Calculated properties

With DFT (PBEsol), we obtain for ordered HgSe₀.₂Te₀.₈ in I4̄m2, No. 119 a K0 of 44 GPa.
With HSE12s, we obtain for Hg1 O1 in P6₃mc, No. 186 (lattice fixed to that of CdO) a theoretical Eg of 0.00 eV. When unstrained Hg1 O1 (Pnma) is measured, the band gap is 2.15 eV (300 K).
With DFT-LDA, we obtain for ordered Cd₀.₅Zn₀.₅S₀.₇₅Te₀.₂₅ in R3m, No. 160 (-3% isotropic strain within the (0001) plane) a theoretical Eg of 0.00 eV.
Calculations on Rb2HfF6 in Fm-3m with PET-MAD-S 1.6 (machine-learned potential) yield an E_f of -3.68 eV per atom.
With PET-MAD-S 1.6 (machine-learned potential), we obtain for Cu4 In2 La1 in I4/mmm, No. 139 (remark: doubtful: the cell is unstable against strain in DFT) an elastic stiffness coefficient c11 of 179.5 GPa, an elastic stiffness coefficient c12 of 38.76 GPa, an elastic stiffness coefficient c13 of 49.69 GPa, an elastic stiffness coefficient c33 of 146.4 GPa and an elastic stiffness coefficient c44 of -73.28 GPa.
Calculations on Rh1 Sb1 Zr1 in F4̄3m, No. 216 (lattice fixed to that of NbRhSb) with HSE06 hybrid DFT yield a theoretical Eg of 1.66 eV.
With HSE06+D3(BJ), we obtain for Nb2 S1 in P4/nmm, No. 129 (under uniaxial strain of +3% in the [110] direction, other dimensions fixed) a theoretical Eg of 0.00 eV.
Calculations on ordered Ti₀.₂₅Zr₀.₇₅Se₀.₂₅Te₁.₇₅ in Pm, No. 6 with HSE06+D3(BJ) yield a near-Fermi-level density of states (DOS, window half-width ≈ 0.4 eV) of 0.230 states/eV per atom.
Calculations on B2 ScPd with DFT (PBEsol) (remark: without LO-TO splitting) yield a maximum zone-center phonon frequency (no LO-TO splitting) of 168 cm^-1.
Calculations on Au1 Br1 Rb2 in R3̄m, No. 166 with DFT (PBEsol) yield a frequency of the lowest Γ-point optical mode (negative values denote imaginary frequencies) of 47.36 cm^-1, a relative permittivity εr (electronic contribution, averaged over directions) of 3.183, a polarization-averaged long-wavelength refractive index of 1.784 and a ne − no of -0.036.
Calculations on Sn4Ge7Si in P3m1 with r2SCAN meta-GGA (remark: without LO-TO splitting) yield a maximum zone-center phonon frequency (no LO-TO splitting) of 363 cm^-1.
With TM, we obtain for As1 Rh2 Sb1 Se2 in P2₁, No. 4 a reciprocal of the direction-averaged inverse hole effective mass of 0.341 m_0 and a formation energy referenced to the P213 phases of RhSbSe and RhAsSe of 24.39 meV per atom.
Calculations on Ga1 Ge1 Mn1 in P4/nmm, No. 129 (-3.6% isotropic strain within the (100) plane) with DFT (PBEsol) (remark: without LO-TO splitting) yield a maximum zone-center phonon frequency (no LO-TO splitting) of 309 cm^-1.
With DFT (PBEsol), we obtain for SnMg3SeTe3 in Pmm2 a reciprocal of the direction-averaged inverse hole effective mass of 0.692 m_0.
With DFT-LDA, we obtain for ordered Ga₀.₈₇₅Al₀.₁₂₅ in P6̄m2, No. 187 a near-Fermi-level density of states (DOS, window half-width ≈ 0.2 eV) of 0.385 states/eV per atom.
With PET-OMat-S+D3(BJ) (machine-learned potential), we obtain for ordered Mg₀.₃₇₅Zn₀.₆₂₅S₀.₆₂₅Se₀.₃₇₅ in P3m1, No. 156 (remark: without LO-TO splitting) a maximum zone-center phonon frequency (no LO-TO splitting) of 403 cm^-1.